First-principles data

According to transition-state theory on r2SCAN+rVV10, the reaction C6H6N* + H2O → aniline + OH* at a full inhibitor layer of aniline (bound by aniline → C6H6N* + ½ H2; 2.0 per nm²) on clean W(110) surface (1.48 nm² cell, gas at 10 Pa) (remark: this method missed its lab check on layers' densities and losses; a higher saddle may lie on the way; includes a rearrangement of the surface; the saddle covers only part of the step; the top comes before the co-reactant splits) has an Arrhenius parameter Ea for the rate constant from the adsorbed state at 250 °C of 0.74 eV, a log10 of the frequency factor for reaction of the adsorbed molecule in s⁻¹ at 250 °C of 15.4 and a base-10 logarithm of the unimolecular rate constant from the adsorbed state in s⁻¹ at 250 °C of 8.3.
According to HSE06 on r2SCAN+rVV10 geometries, an unsupported (101) nanosheet comprising 8 cationic layers of orthorhombic Pca21-ZrO2 (polar axis c, in-plane lattice relaxed, with areas as cut, bare, faces named by its polarization as cut) (remark: not checked against measurements) has a bulk energy of the parent phase with respect to monoclinic P21/c bulk of 62.7 meV per cation.
According to transition-state theory on PBE0-D3(BJ), the gas-phase reaction InH2Br → InH + HBr (remark: not checked against measurements) has a base-10 logarithm of the high-pressure limiting rate constant (in s⁻¹) at 200 °C of -4.7, a base-10 logarithm of the high-pressure limiting rate constant (in s⁻¹) at 300 °C of -1.5 and a base-10 logarithm of the high-pressure limiting rate constant (in s⁻¹) at 400 °C of 0.8.
According to PBE0-D3(BJ), the gas-phase reaction Mo(NtBu)2(OiPr)2 → Mo(NtBu)2H(OiPr) + Me2CO (remark: not checked against measurements) has an enthalpy of reaction at 298 K of 144.0 kJ mol⁻¹ and a molar reaction entropy Δ_rS_m at 298 K and 1 bar of 199 J/(mol K).
At the LDA on r2SCAN+rVV10 geometries level, an unsupported (011) nanosheet comprising 8 cationic layers of orthorhombic Pca21-HfO2 (polar axis c, with 1 H2O taken up on each face and 1 × (H⁺ taken off on the positive face and H⁺ added on the negative face) per 37 Å² cell) (remark: not checked against measurements; sensitive to the arrangement of H) shows a vacuum level (VL) offset of the +P face with respect to the −P face of 0.22 eV.
At the PW6B95-D3(BJ)//ωB97X-D3(BJ) level, the gas-phase abstraction ZrCl4 + SiCl3 → ZrCl3 + SiCl4 (remark: the same calculation in ωB97M-V missed its lab check on activation energies; the saddle lies below the separated products) shows a ΔH‡ (298 K, doublet path, vs. separated reactants) of 11.3 kJ mol⁻¹.
According to r2SCAN+rVV10, the reaction Si-H + H2 → Si-H + H2 of one molecule with one Si-H bond in hydrogenated a-SiCN containing 39 atom % H (Si36N22C28H54 supercell) (at one 1.48 Å bond picked for a low transition state, with the attacked Si bonded to 1 H and 3 C, and the leaving H to 1 Si, in the product) (remark: the glass is a bond-switching model) has an atoms-in-molecules (AIM) charge on the Si undergoing attack of 2.70 e and a QTAIM charge of the molecule's attacking H atom of -0.68 e.
According to BEEF-vdW on rescaled rev-vdW-DF2 geometries, Sn_Si in δ-Ni2Si(100) (Ni termination, depth 3.1 Å) (axes b < a < c) (remark: the same calculation in rev-vdW-DF2 missed its lab check on pure metals; the clean slab may be magnetic) has a Sn-for-Si substitution energy vs. α-Sn(s) and Si(s) of 1.76 eV.
At the r2SCAN meta-GGA level, a Zn atom (bonded to 4 O; 2.39 Å from the defect) at an O vacancy holding one H (charge +1; as H on metal; the missing O was bonded to 3 Ga; nearest metals Ga at 1.9 Å, Ga at 2.3 Å, Ga at 2.3 Å, Zn at 2.5 Å and Ga at 3.4 Å) in amorphous 1:2:1 indium-gallium-zinc oxide (remark: not checked against measurements; a learned potential made the glass; without the cell's charged background, about 0.2 eV higher per unit of positive charge; with the core hole its sign may differ) shows an initial-state zinc 1s core-electron binding energy minus its mean value in the film without defects of 0.16 eV and an initial-state Zn 1s core-level shift (CLS) from the same atom's binding energy in the pristine structure of 0.24 eV.
According to PBEsol on HSE06 geometries, the C-O pair (C_N–O_i) in beta-silicon nitride (charge 0, spin 1/2, on the N site with 3 Si at a mean 1.74 Å, about Cs symmetry, nucleus: N with 3 Si at 1.73 to 1.75 Å, 3.38 Å from the atom with the most spin, mean of 2 alike) has a ¹⁴N isotropic hyperfine coupling constant of 5.38 MHz, a ¹⁴N anisotropic hyperfine constant b (A∥ = a + 2b) of 1.19 MHz, a ¹⁴N NQCC of -2.25 MHz and an atomic spin population (Voronoi partitioning) of 0.022 electrons.
At the HSE06 hybrid DFT level, N on O's site in amorphous InGaZnO4 of low density (5.24 g/cm³) (at an O site originally bonded to Zn at 1.86 Å, Zn at 1.89 Å, In at 2.05 Å) (remark: a learned potential made the glass; not checked against measurements, and a related check on crystals missed; a single hole may be bound too weakly; one site in one model) shows a U_eff of 0.75 eV.
According to ωB97X-D3(BJ), the transition state of the gas-phase reaction MoH2Cp2 + cyclo[OSiH2OSiH2OSiH2] → MoH(OSiH2OSiH2OSiH3)Cp2 (singlet path; second reactant: a molecular model of a siloxane ring of three Si; surface modeled: silica) has a forming Si–H bond length of 1.59 Å and a Mayer bond order (MBO) of the Si–H bond being formed of 0.69.
At the r2SCAN+rVV10//rev-vdW-DF2 level, the dissociation step *CCCCC → *CCCC + *C on the (111) facet of NiSi terminated by both Ni and Si (remark: the same calculation in rev-vdW-DF2 missed its lab check; the surface itself rearranges) shows an activation energy from the adsorbed reactant of 1.88 eV.
At the B2GP-PLYP-D3(BJ)//ωB97X-D3(BJ) level, the gas-phase dissociation MoCl4(OiPr) → MoCl4 + OiPr (remark: not checked against measurements) shows a BDE(0 K) of 2.73 eV.
At the RPBE//rev-vdW-DF2 level, the reaction 39 NiSi(s) + Ni(iPr-amd)2(g) → 20 Ni2Si(s) + Si3N4(s) + 16 SiC(s) + 17 H2(g) (iPr-amd: N,N'-diisopropylacetamidinate) (remark: this method missed its lab check, putting depositions too far uphill) shows a ZPE-uncorrected reaction energy (electronic energies only) of -1.20 eV, a reaction Gibbs energy at 200 °C with all gaseous species at partial pressures of 1 bar of -13.12 eV, a reaction Gibbs energy at 300 °C with all gaseous species at partial pressures of 1 bar of -14.86 eV and a reaction Gibbs energy at 400 °C with all gaseous species at partial pressures of 1 bar of -16.57 eV.
At the LAK on r2SCAN geometries level, an In atom (neighbours O at 2.08, 2.10, 2.12, 2.16 and 2.36 Å; H at 2.41 Å; nearest metal Ga at 3.06 Å; 2.41 Å from the defect) at interstitial H (charge 0; as H on metal; nearest metals Zn at 1.8 Å, Zn at 2.0 Å, In at 2.4 Å, Zn at 2.6 Å and In at 3.0 Å) in amorphous 1:1:4 indium-gallium-zinc oxide (remark: a learned potential made the glass; the structure isn't a minimum in HSE06; this form is never the stable one in HSE06) shows a Ns↑ − Ns↓ in the atom's PAW sphere of -0.002 electrons, a p-electron spin moment of the atom within its PAW sphere of -0.002 electrons and a d spin density integrated over the atom's PAW sphere of 0.002 electrons.
According to HSE06 hybrid DFT, substitutional Ag on the In site (Ag_In) in indium phosphide has a PL band width W(300 K) for electron capture by the -1 state of 0.21 eV.
According to a mean-field microkinetic model on r2SCAN+rVV10//rev-vdW-DF2 (worse than guessing on published processes), thermal ALD of Mo on Mo(321) from Mo(CH2CHCH2)Cp(CO)2, then O3, then H2 (doses: 10 Pa for 2 s then 100 Pa for 10 s then 100 Pa for 10 s, with 5 s purges) (remark: this model missed its lab check; every site acts as a step edge in the model; the precursor already loosens a ligand as it lands; the model has no sink for the precursor's carbon, so any that stays limits growth; saturation is unsure, as dense layers rebuild the surface; self-limited growth, with solid MoO2 favoured) has a net Mo GPC at 200 °C of 2.8 atoms/nm² and a net Mo GPC at 300 °C of 2.2 atoms/nm².
According to HSE06-D3//r2SCAN+rVV10, adsorbed CF on a fluorinated α-Al2O3 (0001) surface carrying 15.3 bridging F atoms per nm² (coverage 0.73 per nm², reacted: CF2 (with F from the surface, on Al)) (remark: not checked against measurements; other products may be lower) has an energy of reactive adsorption from the gas phase, negative for exothermic adsorption of -0.24 eV.
At the r2SCAN + T-matrix and Boltzmann transport level, In on Ga's site in α-Ga2O3 in R-3c (neutral, averaged over directions) (remark: this method missed its lab check) shows a phonon thermal conductivity at 300 K and a defect density of 1 × 10¹⁷ cm⁻³ of 16.3 W/m-K, a phonon thermal conductivity at 300 K and a defect density of 1 × 10¹⁸ cm⁻³ of 16.3 W/m-K, a lattice thermal conductivity at 300 K for a defect concentration of 1 × 10¹⁹ cm⁻³ of 16.2 W/m-K, a lattice thermal conductivity at 300 K for a defect concentration of 1 × 10²⁰ cm⁻³ of 15.5 W/m-K and a κL at 300 K with 1 × 10²¹ defects/cm³ of 12.0 W/m-K.
At the RPBE level, Ta solute at the CSL-matched Cu(111)‖Ru(0001) interface (one solute atom per 0.72 nm², matched at 13:12 surface cells, rotated by 16.1°, Ru strained by -2.7% and -2.7%) (remark: the same calculation in r2SCAN missed its lab check; an idealized interface, with no sites tried inside the Ru; the conductor would break within itself first) shows a Rice-Wang ΔW_sep per solute, solute retained on the cleaved Cu surface (< 0 embrittling) of 1.06 eV.
At the transition-state theory on rev-vdW-DF2//r2SCAN+rVV10 level, MoCl5 adsorbed on a full inhibitor layer of pivalic acid (bound by tBuCOOH → C5H9O2* + ½ H2; 3.9 per nm²) on bare TiN(100) (1.78 nm² cell, gas at 10 Pa) (remark: not checked against measurements; each molecule is taken to wait as the bound ion; the adsorbed precursor is ionized, so this holds only at about one per cell; the reference layer relaxed to a lower form; with estimated vibrations) shows a log₁₀ of the equilibrium fractional surface coverage of the undissociated molecule at 400 °C, reactions excluded of -4.6.
According to r2SCAN on r2SCAN+rVV10 geometries, the reaction Al-O + HF → Al-F + H-O of one molecule with one Al-O bond in amorphous phase of HfAl2O5 (at one 1.8 Å bond picked for a low transition state, with the attacked Al bonded to 4 O, and the leaving O to 3 Al at angles of 120° and 131° to the bond) (remark: the same calculation in r2SCAN+rVV10 missed its lab check on reaction energies; a learned potential made the glass; other bonds change too; the search is unsure in glasses with a metal; the molecule falls apart with no barrier; includes a lasting rearrangement of the glass) has a reaction energy ΔE referenced to the isolated molecule and the bare glass, negative if favorable of -1.29 eV.
At the PBEsol ΔSCF on r2SCAN+rVV10 geometries level, a C atom (bonded to 3 H and B; C-B 1.61 Å; one of 2 alike) of intact adsorbed BMe3 on Ru(0001), with a quarter layer of O in hcp hollows (2×2) (coverage 0.99 per nm²) (remark: not checked against measurements) shows a core-level C 1s binding-energy shift (relative to C bonded to 3 H and B in gaseous BMe3, after adding the adsorbate-free surface's work function) of -2.15 eV.
At the DFT (PBEsol) level, wurtzite GaN doped with 33.3% La on the cation sites ((0001) film at 0% biaxial strain, one quasi-random Ga32La16N48 cell, single domain) (remark: not checked against measurements) shows an elastic stiffness C11 of 160 GPa, an elastic stiffness C12 of 92 GPa, an elastic stiffness C13 of 100 GPa, an elastic stiffness C33 of 200 GPa and an elastic stiffness C44 of 32 GPa.
According to ωB97M-V//ωB97X-D3(BJ), the gas-phase dissociation GeCl2(NMe3)⁻ (in loosely held pieces) → GeCl2⁻ + NMe3 (remark: not checked against measurements) has a ΔE_diss(0 K) of 0.22 eV.
According to B2GP-PLYP-D3(BJ)//ωB97X-D3(BJ), gaseous AlF(NH2)2 (name: diamidofluoroaluminium) (remark: not checked against measurements; the ion is at best metastable) has an electron affinity (adiabatic) of -0.24 eV and a first VDE of the corresponding monoanion of 0.66 eV.
At the r2SCAN + T-matrix and Boltzmann transport level, substitutional Si on the Ga site (Si_Ga) in gallium phosphide (charge +1, no free-carrier scattering, 1e20 defects/cm³) (remark: this method missed its lab check on dopants that give free carriers) shows a lattice thermal conductivity at 300 K with defect scattering from the mass difference only of 78.9 W/m-K.
At the RPBE level, Bi at the Σ5 (310)[001] symmetric tilt grain boundary in fcc Au (one solute atom per 0.54 nm²) (remark: the same calculation in r2SCAN missed its lab check) shows an energy change on moving the solute from a substitutional site in bulk Au to the most stable segregation site of -0.76 eV.
At the RPBE//rev-vdW-DF2 level, SiH2Cl2* dissociation into SiH2Cl* and Cl* on the Si-terminated C49-TiSi2(021) surface (a < c < b) (remark: DFT didn't follow the whole path; the reactant is unbound in this method, so this means little) shows an activation energy from the adsorbed reactant of 0.83 eV.
At the CCSD(T)//PBE0-D3(BJ) level, the gas-phase reaction Rh(acac)(C2H4)2 + NH3 → Rh(NH2)(C2H4)2 + Hacac (acac: acetylacetonato) (remark: not checked against measurements) shows an enthalpy of reaction at 298 K of 174.2 kJ mol⁻¹.
According to harmonic transition-state theory on RPBE//rev-vdW-DF2, the reaction SiHN(CH3)2* → SiN(CH3)2* + H* on Si-terminated Mo5Si3(110) has a log10(k1/s⁻¹), forward step, T = 200 °C of 8.4, a log10(k1/s⁻¹), forward step, T = 300 °C of 9.2, a log10(k1/s⁻¹), forward step, T = 400 °C of 9.8 and a log10 of the reverse rate constant in s⁻¹ at 300 °C, per site at unit coverages of 5.6.